At the PBEsol (partly with r2SCAN force constants) + T-matrix and Boltzmann transport level, Ni incorporated on the C sublattice (NiC) in 3C-SiC (1×10²⁰ cm⁻³ defects in the +2 charge state, Ni displaced on relaxation into an interstitial–vacancy-like pair, without phonon–carrier scattering) (remark: the same calculation in r2SCAN missed its lab check on dopants that give free carriers; the defect's scattering is probably a little low; from a small supercell, whose images affect the defect strongly) shows a ⟨τ$_{ph}$-def⁻¹⟩ at 2 THz of 1.3 ns⁻¹, a ⟨τ$_{ph}$-def⁻¹⟩ at 3 THz of 36 ns⁻¹, a ⟨τ$_{ph}$-def⁻¹⟩ at 4 THz of 100 ns⁻¹, a ⟨τ$_{ph}$-def⁻¹⟩ at 6 THz of 210 ns⁻¹, a ⟨τ$_{ph}$-def⁻¹⟩ at 8 THz of 160 ns⁻¹ and a ⟨τ$_{ph}$-def⁻¹⟩ at 12 THz of 160 ns⁻¹.